First-principles data

| Crystal | Symmetry | Case | Method | Remark | Result |
|---|---|---|---|---|---|
| InGaZnO₄ (amorphous, quench rate = 3 K/ps) | - | O atom (bonded to 2 In and 2 Ga; 2.87 Å from the defect) at an O vacancy (charge 0; the missing O was bonded to 3 In and 1 Zn; nearest metals Zn at 1.7 Å, In at 1.8 Å, In at 2.6 Å, In at 3.1 Å and In at 3.3 Å) | LAK on r²SCAN geometries | such values missed their lab check; a learned potential made the glass; the sign means little, as η is near 1 | C_Q(¹⁷O) 1.41 MHz |
| reaction Ir(chd)* → Ir(cyclo[CH2CHCHCHCHCH])* + H* on Ir(111) | - | chd: 1,3-cyclohexadiene | rev-vdW-DF2 | this method missed its lab check | forward barrier E_a,fwd, referenced to the adsorbed reactant 0.57 eV |
| Pca2₁ HfO₂ with In on 12.5% and Ta on 12.5% of the cation sites | - | zero external stress, random alloy modelled by one Hf₂₄In₄Ta₄O₆₄ SQS | DFT (LDA) | not checked against measurements | mean optical dielectric constant 5.28 |
| B–Hf pair (neutral atoms, isolated) | - | lowest potential curve found, separated-atom asymptote set to zero | scalar-relativistic PBE0 | not checked against measurements | pair potential V(r) at r = 0.15 Å 10613.0 eV; pair potential V(r) at r = 0.2 Å 5843.7 eV; pair potential V(r) at r = 0.25 Å 3540.0 eV; pair potential V(r) at r = 0.3 Å 2302.9 eV; pair potential V(r) at r = 0.35 Å 1561.8 eV; pair potential V(r) at r = 0.4 Å 1085.6 eV |
| gas-phase reaction Ti(CH3)2Cp2 → TiCp2 + C2H6 | - | - | optB88-vdW//PBE0-D3(BJ) | the same calculation in ωB97M-V missed its lab check on main-group barriers; the products need a change of spin | ΔH‡_298 (single step) 151.0 kJ mol⁻¹ |
| amorphous WO₃ surface bearing 4.1 OH groups per square nanometer, a model of the native oxide on W metal | - | reaction O-H* + HfCpCl3 → O-Hf(C5H5)Cl2* + HCl (HfCpCl3 = trichloro(cyclopentadienyl)hafnium), 1.46 nm² periodic slab, gas held at 10 Pa | transition-state theory on HSE06-D3(BJ)//r²SCAN+rVV10 | r2SCAN+rVV10 missed its lab check on sticking probabilities; a lower path may exist; one patch of a glass that a learned potential made | common logarithm of the net per-site reaction rate in s⁻¹ at 150 °C, competition from other reactions ignored 3.9; common logarithm of the net per-site reaction rate in s⁻¹ at 250 °C, competition from other reactions ignored 3.4; common logarithm of the net per-site reaction rate in s⁻¹ at 350 °C, competition from other reactions ignored 2.5; common logarithm of the net per-site reaction rate in s⁻¹ at 450 °C, competition from other reactions ignored 1.8 |
| entrance-channel complex of the gas-phase Ga(C₂H₅)₃ + AlCl₃ → Ga(C₂H₅)₂Cl + Al(C₂H₅)Cl₂ exchange reaction | - | calculated as a singlet | PBE0-D3(BJ)//ωB97X-D3(BJ) | not checked against measurements | H(298 K) − ΣH(free reactants, 298 K) -46.2 kJ mol⁻¹ |
| bare W(110) | - | reaction [C2H5O]* + MoCl5 → Cl* + [C2H5O]MoCl4 at a full inhibitor layer of ethanol (bound by EtOH → C2H5O* + ½ H2; 6.7 per nm²), 1.48 nm² cell | optB88-vdW//r²SCAN+rVV10 | not checked against measurements; a lower path may exist; from a constrained structure, not a true saddle; the adsorbed precursor is ionized, so this holds only at about one per cell | activation energy from the adsorbed state 1.80 eV |
| CaPdPb | Pnma | r2SCAN structure, axes b < a < c | LAK + Boltzmann transport with a constant mean free path | the same calculation in r2SCAN missed its lab check | ordinary low-field Hall coefficient R_H for B ∥ a at 295 K (negative for electrons) 0.237 ×10⁻¹⁰ m³/C; low-field Hall coefficient R_0 for H ∥ b at T = 295 K -2.60 ×10⁻¹⁰ m³/C; weak-field ordinary Hall constant at 295 K for a c-axis field (positive if hole-like) -4.28 ×10⁻¹⁰ m³/C; direction-averaged ordinary low-field Hall coefficient R_H at 295 K (negative for electrons) -2.22 ×10⁻¹⁰ m³/C |
| chlorine-passivated (2×1) reconstruction of the silicon (001) surface, outside the reaction site | - | reaction GeH3C4H9(g) → GeH2C4H9* + H* (dissociative adsorption) at the two atoms of one dimer (bare Si and bare Si), 2.36 nm² supercell | RPBE//r²SCAN+rVV10 | r2SCAN+rVV10 missed its lab check on barriers | activation barrier relative to the adsorbed state 0.08 eV; E_TS − E(separated reactants) 0.23 eV; reverse barrier 1.51 eV; max(E_j − E_i) over all states i and later states j of the reaction path 0.23 eV |
| alpha-quartz SiO₂ | P3₂21 | Se dopant on an O site (Se_O), charge +1, spin 1/2, about C1 symmetry, nucleus: O with 2 Si at 1.62 Å, 2.88 Å from the atom with the most spin | DFT-HSE06 | - | ¹⁷O principal hyperfine coupling constant (smallest in magnitude) -7.84 MHz; intermediate-magnitude principal value of the ¹⁷O hyperfine tensor -7.89 MHz; ¹⁷O A-tensor eigenvalue of largest magnitude -19.7 MHz; A_iso^core(¹⁷O) 2.89 MHz |
| GaF3(01-12) at its fivefold site | - | reaction Ga* + 3 F* + 2 SiCl4(g) → Ga vacancy + GaFCl2(g) + 2 SiFCl3(g) at a top Ga atom (originally bonded to 5 F), 2.01 nm² cell | ωB97M-V//r²SCAN+rVV10 | r2SCAN+rVV10 missed its lab check on which materials etch | net reaction energy per atom removed 2.68 eV |
| Ru(EtCp)2 adsorbed on bare rutile SnO2(110) | - | molecular adsorbate, areal density 0.78 nm⁻² | r²SCAN+rVV10 | - | Bader net charge on the adsorbed molecule or its fragments 0.27 e; adsorption-induced vacuum level shift -1.57 eV |
| a rearranged form of hydroxylated hexagonal La2O3(0001), with OH, after replacing 2.5 OH per nm² by Cl | - | 1.20 nm² cell | RPBE//r²SCAN+rVV10 | - | vacuum potential energy step change from the unmodified surface, relative to the deep-slab potential 1.23 eV |
| c-BN | - | Ru at an interstitial site (Ruᵢ) | r²SCAN with HSE06 band edges | a lower state may be missing; an unsure finite-size correction; a charge may not be stable; such peaks were too low in GaN | PL band maximum ħω_max for radiative capture of a VBM hole in charge state +1 2.97 eV |
| amorphous In-Ga oxide (In:Ga = 3:1) | - | Ga atom (bonded to 4 O; 3.19 Å from the defect) at an O vacancy (charge 0; the missing O was bonded to 1 In and 2 Ga; nearest metals Ga at 1.6 Å, Ga at 1.9 Å, In at 2.0 Å, Ga at 3.2 Å and In at 3.2 Å) | HSE06 on r²SCAN geometries | such values missed their lab check; a learned potential made the glass | ⁷¹Ga QCC (C_Q) 17.9 MHz |
| B–La pair (neutral atoms, isolated) | - | lowest potential curve found, separated-atom asymptote set to zero | scalar-relativistic r²SCAN | not checked against measurements | pair potential V(r) at r = 0.45 Å 804.3 eV; pair potential V(r) at r = 0.5 Å 599.7 eV; pair potential V(r) at r = 0.6 Å 344.5 eV; pair potential V(r) at r = 0.7 Å 208.8 eV |
| single Mo adatom on a 1-ML pseudomorphic Mo film on Ta(110) | - | - | transition-state theory on PBEsol with r²SCAN+rVV10's prefactor | not checked against measurements; the added element's arrangement is assumed; the prefactor is assumed, and may be tenfold off | exchange rate per path with a surface atom at 25 °C 4.9e-10 s⁻¹; exchange rate per path with a surface atom at 100 °C 1e-05 s⁻¹; exchange rate per path with a surface atom at 250 °C 0.84 s⁻¹; exchange rate per path with a surface atom at 400 °C 450 s⁻¹ |
| 180° DW on (21-30) in wurtzite-type MgSe | - | IDB* wall with one kink per 2.5 unit cells, moving by kink propagation | r²SCAN+rVV10 | not checked against measurements | domain wall energy per unit area 95.1 mJ/m²; Peierls barrier of the domain wall per unit area 63.3 mJ/m²; depinning field for rigid motion of the whole domain wall at 0 K 19 MV/cm; change in polarization across the domain wall 101.0 μC/cm² |
| the gas-phase dissociation RhMe(CO)4⁻ → RhMe(CO)3⁻ + CO | - | - | ωB97M-V//ωB97X-D3(BJ) | not checked against measurements; the ion is at best metastable | D(0 K) 0.07 eV |
| clean cubic TaN(100) in a distorted geometry | - | N atom (bonded to 2 H and C) of intact adsorbed aniline, surface concentration Γ = 0.65 nm⁻² | r²SCAN ΔSCF on r²SCAN+rVV10 geometries | its lab check passed, but had no case like this; the thin slab distorts; the surface is metastable, as it has a lower form; the slab is probably too thin, so it may be 0.4 eV off | N 1s core-electron binding energy (CEBE) from E_F on a scale anchored to one measured line 400.32 eV; ΔE_B(N 1s) relative to the substrate line 1.90 eV; initial-state contribution to the N 1s core-level shift relative to the substrate peak 0.08 eV; final-state contribution to the N 1s core-level shift relative to the substrate peak 1.82 eV |
| SiI₄ on p(2×2)-O/Ru(0001), 0.25 ML O in hcp hollows | - | molecular adsorbate, areal density 0.99 nm⁻² | rev-vdW-DF2 | at best metastable, as a reacted form is lower in r2SCAN+rVV10 | minimum I-Ru distance between adsorbate I and surface Ru 2.75 angstrom |
| sphalerite (ZnS) | - | Sb dopant on a S site (Sb_S) | r²SCAN with HSE06 band edges + a polaron self-interaction correction | may be too deep; the host's gap may be too narrow; this method missed its lab check | acceptor ionization energy (0/−1) 1.64 eV; (0/−1) thermodynamic transition level below the conduction band edge 1.73 eV |
| Nb-doped 2H-MoSe₂ monolayer (free-standing) with Nb replacing Mo and a neighbouring adsorbed H atom | - | - | r²SCAN+rVV10 | the same atoms are lower as another defect; a lower bound, as the guest's own compounds aren't counted; not checked against measurements | E_f(X⁰) under Mo-rich conditions (μ_Nb from bulk bcc Nb, μ_H from gas-phase H₂) -0.05 eV; E_f(X⁰) under Se-rich conditions (μ_Nb from bulk bcc Nb, μ_H from gas-phase H₂) -2.09 eV |